DFT results

monolayer MoS2 with 8.6 F per nm² adsorbed (1.40 nm² supercell) was studied in r2SCAN+rVV10 (remark: a rebuilt layer, which a real surface needn't reach), where its average F-Mo distance for added F with 2 bonded Mo neighbors equals 2.085 Å.